Simulation summary

formula, symmetry, system, functional, "average lattice thermal conductivity at 150 K from the Boltzmann transport equation (HSE06, mass of one element changed) [W/m·K]", "average isotopically pure lattice thermal conductivity at 150 K (BTE, HSE06, atomic mass of one element changed) [W/m·K]", HSE06-BTE average phonon linewidth normalized by frequency at 150 K with mass substitution on one element [%], "coherence fraction κC/κL at 150 K (HSE06 phonon BTE, one element's mass changed) [%]", "Γ_4ph/Γ_total of heat-carrying modes (150 K, BTE, HSE06, modified mass for one element) [%]", "Λ50% of κL accumulation (150 K, BTE, HSE06, one element's mass changed) [nm]"
tetragonal BaCu2O2, I41/amd, "temperature: 150, mass of: Cu, mass: 16.0", "Boltzmann equation in the hybrid HSE06, with Cu's mass set to 16", 6.41, 6.55, 2.69, 4.16, 12.8, 45.0